1. Ge4 Mn6 Si1 Sn1 (P6/mmm): MACE-MPA-0 (machine-learned potential) volume 15.3 A^3/atom
2. Al2 Fe1 Mn1 (P4/mmm): PBEsol v_L (polycrystal) 7.332 km s⁻¹, transverse sound velocity v_t of the polycrystalline aggregate 4.284 km s⁻¹, Debye temperature from elastic wave velocities 617.3 K
3. Cl5 La3 O4 Ti1 (Pnma): PBEsol volume 18.8 A^3/atom
4. Ag1 Au1 Ca4 O6 (Cmcm), under an applied pressure of 20 GPa: M08-SO theoretical electronic band gap 5.41 eV
5. Co2 Ga1 Pt1 Sc4 (R-3m): PET-OMat-S (machine-learned potential) modulus of rigidity (Hill average) 44.84 GPa, E_Hill 117.8 GPa, C11 174.1 GPa, C12 76.96 GPa, C13 66.04 GPa, C33 182.3 GPa
6. H6 Li1 Mn1 Tl2 (P-3m1), under an applied pressure of 2 GPa: PBEsol volume 10.7 A^3/atom
7. WIr3 (Pm-3m): HSE06 electronic density of states near the Fermi level (within about 0.2 eV) 0.525 states/eV per atom, ⟨v_F⟩ 5.512 10⁵ m/s
8. Hf1 I2 Se1 (R3m): PBEsol (remark: doubtful: it relaxed to a cell whose proportions differ from the given one's by over 8%) C13 8.27 GPa, C33 19.54 GPa, C44 11.79 GPa, Poisson's ratio (Hill) 0.297, v_L (polycrystal) 2.268 km s⁻¹, transverse sound velocity v_t of the polycrystalline aggregate 1.219 km s⁻¹